| crystal | symmetry | functional | electronic permittivity in r2SCAN |
|---|---|---|---|
| LiY2CuSe4 | R-3m | r2SCAN, on the structure from r2SCAN | 7.28 |
| Sr2Hf2Ta2O11 | P-1 | r2SCAN, on the structure from HSE06 | 4.46 |
| Cu2Hg(CN)4 | P1 | r2SCAN, on the structure from r2SCAN+rVV10 | 4.05 |
| Y4N2SeS2 | C2/m | r2SCAN, on the structure from r2SCAN | 5.97 |
| ordered ZnSe0.5S0.5 | P63mc | r2SCAN, on the structure from r2SCAN | 5.88 |